Calculated properties

Calculations on wurtzite AlN in P63mc (+1% biaxial strain in the (0001) plane) with WC yield a mean electron effective mass of 0.29 electron masses.
Calculations on cubic BAs (under 2.5 GPa pressure) with GLLB-SC yield a mean electron effective mass of 0.29 electron masses.
Calculations on B2AlN3 in I-4m2 with PBEsol+D3 yield a mean electron effective mass of 0.43 electron masses.
With GGA-PBE, we obtain for zinc-blende AlP in F-43m (uniaxially strained by +2% along [001], zero transverse strain) a mean electron effective mass of 0.34 electron masses.
Calculations on GeC in R-3m (uniaxial [0001] strain of +1.2%) with GFN1-xTB (tight binding) yield a mean electron effective mass of 0.14 electron masses.
With GGA-PBEsol, we obtain for 3R-InAgO2 ((0001) biaxial strain, ε = +2.4%) (remark: doubtful: the gap is so narrow that the bands may be inverted) a mean electron effective mass of 0.30 electron masses.
Calculations on Al3GaSb2As2 in P-4m2 with DFT-LDA yield a mean electron effective mass of 0.07 electron masses.
Calculations on KYS2 in R-3m with r²SCAN yield a mean electron effective mass of 0.57 electron masses.